Simulation summary

According to LDA, monoclinic CSn7 (Pm, No. 6) has a density of electronic states g(E) within roughly 0.2 eV on either side of the Fermi level of 0.185 states/eV per atom. According to OFR2, Zr3N2 (R-3m) (+1.2% uniaxial strain along [1-100]) has a density of electronic states g(E) within roughly 0.2 eV on either side of the Fermi level of 0.475 states/eV per atom. At the optB86b-vdW level, HfTa3Rh4 (Cm) (-0.8% biaxial strain in the (001) plane) shows a density of electronic states g(E) within roughly 0.2 eV on either side of the Fermi level of 0.759 states/eV per atom. According to TM, HfNi4Cu (F-43m) has a density of electronic states g(E) within roughly 0.2 eV on either side of the Fermi level of 0.611 states/eV per atom.